formula & symmetry & system & method & result \\
\hline
Mo₂Si₈VW & #123 & - & HSE06 & volume 13 Å³ per atom \\
tantalum monocarbide (TaC) & #63 & on the lattice of TaB & PBEsol & mean distance to the nearest neighbour 2.086 Å; mean distance from the C site to its 2 nearest neighbours 2.178 Å \\